[r²SCAN] NbP in P63/mmc: D(E) averaged from about 0.2 eV below to about 0.2 eV above E_F = 0.701 states/eV per atom
[GGA-PBE] NTi: D(E) averaged from about 0.2 eV below to about 0.2 eV above E_F = 0.426 states/eV per atom, mean magnitude of the group velocity on the Fermi surface = 6.999 10⁵ m/s